The (100) surface of Mo7Se8 (space group P-1) was studied in DFT-r2SCAN (remark: on (100), N next to Mo, H to Se), where its dissociative adsorption barrier of gas-phase NH3 (r2SCAN) equals 1.14 eV, its DFT-r2SCAN reaction barrier for NH3 dissociation from the adsorbed molecular precursor equals 2.41 eV, its transition-state (TS) energy for NH3 splitting at the r2SCAN level equals 1.14 eV and its DFT-r2SCAN energy of side-by-side NH3 dissociation products equals 0.67 eV.
Heusler Co2HfGa(110) surface was studied in DFT-r2SCAN (remark: on (110), with the saddle 0.47 eV below the gas), where its dissociative adsorption barrier of gas-phase NH3 (r2SCAN) equals 0.00 eV.
Within DFT-r2SCAN, the (210) surface of ZrCoAs (space group Pnma) (remark: on (210), with the saddle 0.29 eV below the gas) is found to have a dissociative adsorption barrier of gas-phase NH3 (r2SCAN) of 0.00 eV.
Within DFT-r2SCAN, LuTiO3(010) surface (space group Cc, #9) (remark: on (010), with the saddle 0.30 eV below the gas) is found to have a dissociative adsorption barrier of gas-phase NH3 (r2SCAN) of 0.00 eV.